Calculated properties

Task: estimate the MACE-MPA-0 (machine-learned potential) result for tetragonal Cu-Zn-Al compound Cu3ZnAl2 (P4/mmm, tetragonal).
Answer: stiffness matrix element C11 111.9 GPa, stiffness matrix element C12 112.8 GPa, stiffness matrix element C13 113.3 GPa, stiffness matrix element C33 140.8 GPa and stiffness matrix element C44 75.98 GPa

Q: What does GGA-PBEsol give for CsMgI3 (P63/mmc)?
A: The stiffness matrix element C11 is 24.47 GPa, the stiffness matrix element C12 is 8.24 GPa, the stiffness matrix element C13 is 4.00 GPa, the stiffness matrix element C33 is 30.42 GPa and the stiffness matrix element C44 is -0.48 GPa.

Q: What does HSE06 give for MgNbSb (P4/nmm) (remark: doubtful: the cell is unstable against strain in DFT)?
A: The stiffness matrix element C11 is 103.6 GPa, the stiffness matrix element C12 is 122.7 GPa, the stiffness matrix element C13 is 46.74 GPa, the stiffness matrix element C33 is 186.7 GPa and the stiffness matrix element C44 is 39.20 GPa.

Task: estimate the GGA-PBEsol result for tetragonal KTaAs2 (potassium tantalum arsenide) (I-42d, tetragonal) (remark: doubtful: the cell is unstable against strain in DFT).
Answer: stiffness matrix element C11 41.09 GPa, stiffness matrix element C12 18.23 GPa, stiffness matrix element C13 17.16 GPa, stiffness matrix element C33 19.49 GPa and stiffness matrix element C44 -8.35 GPa

Task: estimate the GGA-PBEsol result for tetragonal Sc-Zr-Zn compound ScZr2Zn (I-4m2, tetragonal) (remark: doubtful: the cell is unstable against strain in DFT).
Answer: stiffness matrix element C11 87.23 GPa, stiffness matrix element C12 115.6 GPa, stiffness matrix element C13 62.63 GPa, stiffness matrix element C33 136.2 GPa and stiffness matrix element C44 44.17 GPa

Q: What does GGA-PBEsol give for rhombohedral Pb3HgSTe3 (R3m, rhombohedral) (remark: doubtful: the cell is unstable against strain in DFT)?
A: The stiffness matrix element C11 is 63.34 GPa, the stiffness matrix element C12 is 51.34 GPa, the stiffness matrix element C13 is 41.09 GPa, the stiffness matrix element C33 is 65.56 GPa and the stiffness matrix element C44 is -11.30 GPa.

Q: What does SevenNet-l3i5 (machine-learned potential) give for rhombohedral SrBi2HfO6 (strontium bismuth hafnium oxide) (R3, rhombohedral)?
A: The stiffness matrix element C11 is 126.0 GPa, the stiffness matrix element C12 is 107.1 GPa, the stiffness matrix element C13 is 44.90 GPa, the stiffness matrix element C33 is 98.17 GPa and the stiffness matrix element C44 is 24.25 GPa.

Task: estimate the LDA result for tetragonal Cd3SnSe4 (cadmium tin selenide) (I-42m, tetragonal) (remark: doubtful: the cell is unstable against strain in DFT).
Answer: stiffness matrix element C11 57.92 GPa, stiffness matrix element C12 46.67 GPa, stiffness matrix element C13 45.95 GPa, stiffness matrix element C33 57.79 GPa and stiffness matrix element C44 -12.46 GPa

Q: What does GGA-PBEsol give for hexagonal Mn-Ga compound MnGa2 (P6/mmm, hexagonal) (remark: doubtful: the cell is unstable against strain in DFT)?
A: The stiffness matrix element C11 is 96.56 GPa, the stiffness matrix element C12 is 118.0 GPa, the stiffness matrix element C13 is 52.14 GPa, the stiffness matrix element C33 is 124.1 GPa and the stiffness matrix element C44 is -15.44 GPa.

Q: What does GGA-PBEsol give for rhombohedral CaCd2ZnTe4 (calcium cadmium zinc telluride) (R3m, rhombohedral) (remark: doubtful: the cell is unstable against strain in DFT)?
A: The stiffness matrix element C11 is 49.17 GPa, the stiffness matrix element C12 is 30.86 GPa, the stiffness matrix element C13 is 26.71 GPa, the stiffness matrix element C33 is 71.52 GPa and the stiffness matrix element C44 is -18.91 GPa.

Q: What does PET-OMat-S (machine-learned potential) give for hexagonal Mo-Al compound MoAl3 (P63/mmc, hexagonal) (remark: doubtful: the cell is unstable against strain in DFT)?
A: The stiffness matrix element C11 is 99.55 GPa, the stiffness matrix element C12 is 269.5 GPa, the stiffness matrix element C13 is 32.44 GPa, the stiffness matrix element C33 is 186.0 GPa and the stiffness matrix element C44 is 31.41 GPa.

Q: What does PET-OMAD-S (machine-learned potential) give for hexagonal Li2Ag2SeTe (P-6m2, hexagonal) (remark: doubtful: the cell is unstable against strain in DFT)?
A: The stiffness matrix element C11 is 64.54 GPa, the stiffness matrix element C12 is 100.8 GPa, the stiffness matrix element C13 is 27.40 GPa, the stiffness matrix element C33 is 35.86 GPa and the stiffness matrix element C44 is 4.57 GPa.